When the reaction O-[C3H9Si]* + HfCp2Me2 → O-Hf(C5H5)2Me* + [C3H9Si]Me (HfCp2Me2 = bis(cyclopentadienyl)dimethylhafnium) at a full inhibitor layer of (dimethylamino)trimethylsilane (bound by SiMe3(NMe2) + H* → SiC3H9* + C2H7N; 2.8 per nm²), less one molecule per cell, on non-crystalline SiO₂ with 4.1 surface OH groups per square nanometer (1.45 nm² slab cell, gas phase at 10 Pa) is calculated with transition-state theory on optB88-vdW//r²SCAN+rVV10 (remark: not checked against measurements; an unconfirmed saddle; one patch of a glass that a learned potential made; the slab has a lower form; with estimated vibrations), the log10 of the rate constant from the adsorbed state in s⁻¹ at 250 °C is -8.6.